Calculated properties

r2SCAN+U run on TiNbO4 (Cm) finished: electron density of states mass = 3.8 m_e, effective density of conduction states at 300 K = 1.8e+20 per cm³, distance to the next conduction band of its spin = 0.12 eV, hole mass = 2.0 m_e, hole density of states mass = 3.6 m_e, effective density of valence states at 300 K = 1.7e+20 per cm³
r2SCAN+U run on Na3Ag3MnCl8 (R-3m) finished: electron density of states mass = 0.40 m_e, effective density of conduction states at 300 K = 6.3e+18 per cm³, distance to the next conduction band of its spin = 0.99 eV, hole mass = 4.7 m_e, hole density of states mass = 10 m_e, effective density of valence states at 300 K = 8e+20 per cm³
r2SCAN meta-GGA run on PaCu4Ag (F-43m) finished: electron density of states mass = 33 m_e, effective density of conduction states at 300 K = 4.8e+21 per cm³, distance to the next conduction band = 0.00 eV, hole mass = 0.97 m_e, hole density of states mass = 3.3 m_e, effective density of valence states at 300 K = 1.5e+20 per cm³
r2SCAN+U run on MgCo2Mn2O8 (Imm2) finished: electron density of states mass = 2.0 m_e, effective density of conduction states at 300 K = 7.2e+19 per cm³, distance to the next conduction band of its spin = 0.12 eV, hole mass = 3.4 m_e, hole density of states mass = 3.2 m_e, effective density of valence states at 300 K = 1.5e+20 per cm³
r2SCAN+rVV10 run on C6H14N2O10 (P-1) finished: electron density of states mass = 5.9 m_e, effective density of conduction states at 300 K = 3.6e+20 per cm³, distance to the next conduction band = 0.01 eV, hole mass = 3.5 m_e, hole density of states mass = 5.8 m_e, effective density of valence states at 300 K = 3.5e+20 per cm³
r2SCAN+rVV10 run on C12H16Br2CuN4O2 (P-1) finished: electron density of states mass = 13 m_e, effective density of conduction states at 300 K = 1.1e+21 per cm³, distance to the next conduction band of its spin = 1.14 eV, hole mass = 3.4 m_e, hole density of states mass = 3.9 m_e, effective density of valence states at 300 K = 2e+20 per cm³
r2SCAN meta-GGA run on Pb2GdAl3O8 (Pn-3m) finished: electron density of states mass = 1.3 m_e, effective density of conduction states at 300 K = 3.7e+19 per cm³, distance to the next conduction band of its spin = 0.00 eV, distance to the conduction bottom of the other spin = 0.03 eV, hole mass = 2.9 m_e, hole density of states mass = 4.1 m_e
r2SCAN meta-GGA run on AgTiF5 (C2/c) finished: electron density of states mass = 7.8 m_e, effective density of conduction states at 300 K = 5.5e+20 per cm³, distance to the next conduction band = 0.11 eV, hole mass = 3.2 m_e, hole density of states mass = 7.3 m_e, effective density of valence states at 300 K = 4.9e+20 per cm³
r2SCAN meta-GGA run on Tm3InS6 (Pnnm) finished: electron density of states mass = 0.67 m_e, effective density of conduction states at 300 K = 1.4e+19 per cm³, distance to the next conduction band = 0.00 eV, hole mass = 1.1 m_e, hole density of states mass = 1.1 m_e, effective density of valence states at 300 K = 2.7e+19 per cm³
r2SCAN meta-GGA run on NaCuHf2Se5 (Cmcm) finished: electron density of states mass = 1.9 m_e, effective density of conduction states at 300 K = 6.8e+19 per cm³, distance to the next conduction band = 0.00 eV, hole mass = 0.46 m_e, hole density of states mass = 0.95 m_e, effective density of valence states at 300 K = 2.3e+19 per cm³
r2SCAN meta-GGA run on barium carbonate (Pmmn) finished: electron density of states mass = 6.3 m_e, effective density of conduction states at 300 K = 3.9e+20 per cm³, distance to the next conduction band = 0.00 eV, hole mass = 2.4 m_e, hole density of states mass = 3.4 m_e, effective density of valence states at 300 K = 1.6e+20 per cm³
r2SCAN meta-GGA run on CsIn3O5 (Pnma) finished: electron density of states mass = 0.28 m_e, effective density of conduction states at 300 K = 3.8e+18 per cm³, distance to the next conduction band = 0.80 eV, hole mass = 9.0 m_e, hole density of states mass = 9.1 m_e, effective density of valence states at 300 K = 6.8e+20 per cm³